perovskite ErCrO3 by PBEsol -> mean density of states in a window of roughly ±0.4 eV centred on E_F 1.116 states/eV per atom, highest spin moment of any atom 2.757 μB; vs experiment: ordered moment 5.2 μB (orthorhombic perovskite, for Er, neutron diffraction)
Ba-Sr-Ca compound Ba4Sr4Ca5 (P-1), neutral calcium-on-barium antisite (CaBa), 26-atom cell by HSE12s -> mean density of states in a window of roughly ±0.4 eV centred on E_F 1.177 states/eV per atom
zirconium chromium boride ZrCrB (P4/nmm), neutral zirconium-site vacancy (VZr), 24-atom cell by PBEsol -> mean density of states in a window of roughly ±0.4 eV centred on E_F 0.655 states/eV per atom, spin polarisation near the Fermi level -0.68 %, highest spin moment of any atom 0.056 μB
tantalum silicide TaSi (Pnma) by r²SCAN -> mean density of states in a window of roughly ±0.4 eV centred on E_F 0.475 states/eV per atom
Si6C (R3m) by GFN1-xTB (tight binding) -> mean density of states in a window of roughly ±0.4 eV centred on E_F 0.097 states/eV per atom
calcium indium gallium nitride Ca2InGaN2 (P4mm), neutral gallium-on-nitrogen antisite (GaN) (next to 1 Ga), 24-atom cell by r²SCAN -> mean density of states in a window of roughly ±0.4 eV centred on E_F 0.208 states/eV per atom
Ti-Ag compound Ti2Ag (I4/mmm), silicon substitutional on silver (SiAg), 1 in 9 by vdW-DF3-opt2 -> mean density of states in a window of roughly ±0.4 eV centred on E_F 0.923 states/eV per atom
Hf-Nb-In compound Hf5Nb3In4 (Cm) by r2SCAN+D3(BJ)+SOC (remark: doubtful: the average over energy may be far from the value at the Fermi level itself, and can even change the other way) -> mean density of states in a window of roughly ±0.4 eV centred on E_F 0.750 states/eV per atom
CaMg2Cu2 (I4/mmm), neutral Cu interstitial, 25-atom cell by optB88-vdW -> mean density of states in a window of roughly ±0.4 eV centred on E_F 0.460 states/eV per atom
Ta-Rh compound Ta5Rh (Cmmm), neutral tantalum-site vacancy (VTa) (next to 8 Ta), 36-atom cell by HISS -> mean density of states in a window of roughly ±0.4 eV centred on E_F 0.569 states/eV per atom
hafnium germanide Hf5Ge3 (P63/mcm), lead substitutional on hafnium (PbHf) (8-fold site), 1 in 20 by vdW-DF -> mean density of states in a window of roughly ±0.4 eV centred on E_F 0.534 states/eV per atom
Pt2Ni3 (I4/mmm) by r2SCAN+rVV10 -> mean density of states in a window of roughly ±0.4 eV centred on E_F 1.123 states/eV per atom, spin polarisation near the Fermi level -61.08 %, highest spin moment of any atom 0.849 μB
calcium rhodium phosphide CaRh4P3 (P4/mmm), iron substitutional on rhodium (FeRh), 1 in 16 by AM05 -> mean density of states in a window of roughly ±0.4 eV centred on E_F 0.365 states/eV per atom
titanium gallium carbide Ti8GaC4 (I4/m) by LDA -> mean density of states in a window of roughly ±0.4 eV centred on E_F 0.629 states/eV per atom
Ga2Al3N3P2 (R3m), In substituting for Al (next to 1 N), 1 in 12 by optB88-vdW -> mean density of states in a window of roughly ±0.4 eV centred on E_F 0.083 states/eV per atom
manganese zinc carbide Mn2ZnC (P63/mmc) by MS-PBEl -> mean density of states in a window of roughly ±0.4 eV centred on E_F 0.423 states/eV per atom, spin polarisation near the Fermi level -36.52 %, highest spin moment of any atom 2.442 μB